Calculated properties

| Crystal | Symmetry | Method | Result | observed |
|---|---|---|---|---|
| Al2PbSr3Sb2O12 | No. 115 | DFT (r2SCAN) | density ρ 6.75 g/cc; cohesive energy of the solid 5.28 eV/atom | - |
| brannerite-type zinc metavanadate | - | DFT (r2SCAN) | density ρ 4.36 g/cc; decomposition energy ΔE_d (compound minus competing phases) 5 meV per atom; cohesive energy of the solid 5.43 eV/atom | ZnV2O6 (C2): density 4350 kg/m³ |
| selenium(IV) oxide | No. 40 | r2SCAN+rVV10 | density ρ 4.42 g/cc; decomposition energy ΔE_d (compound minus competing phases) 7 meV per atom; cohesive energy of the solid 3.55 eV/atom | SeO2 (downeyite, P42/mbc): density 4.161 g/cm³ (X-ray) |
| Y11GaW12O48 | P1 | r2SCAN+U | density ρ 7.34 g/cc; decomposition energy ΔE_d (compound minus competing phases) 81 meV per atom | - |
| wurtzite magnesium telluride | No. 186 | r2SCAN+rVV10 | density ρ 3.77 g/cc; decomposition energy ΔE_d (compound minus competing phases) -493 meV per atom; cohesive energy of the solid 3.19 eV/atom | density 3.86 g/cm³ (wurtzite, calculated (X-ray) density); MgTe (phase not stated): cohesive energy 571 kJ/mol, or 2.96 eV per atom (heats of formation) |
| AlPt3Ti2Ge3 | No. 156 | DFT (r2SCAN) | density ρ 9.78 g/cc; decomposition energy ΔE_d (compound minus competing phases) 46 meV per atom; cohesive energy of the solid 5.48 eV/atom; total DOS at the Fermi energy 0.23 per eV per atom | - |
| Be4Au3Pd2Rh | No. 38 | SCAN | density ρ 12.73 g/cc; total DOS at the Fermi energy 0.20 per eV per atom | - |
| Pb2Zr6Hf3C6 | No. 162 | DFT (r2SCAN) | density ρ 8.97 g/cc; decomposition energy ΔE_d (compound minus competing phases) 71 meV per atom; cohesive energy of the solid 7.00 eV/atom; total DOS at the Fermi energy 0.29 per eV per atom | - |